At the r2SCAN+D3(BJ)-ATM level, Ag8Bi2InSb [P-4m2, tetragonal] (superlattice with a 2 + 2 repeat) shows a formation enthalpy of 0.09 eV per atom. At the DFT-PBEsol level, GeIrPdSiTi2 [Pm, monoclinic] (superlattice with a 1 + 1 repeat) shows a formation enthalpy of -0.86 eV per atom.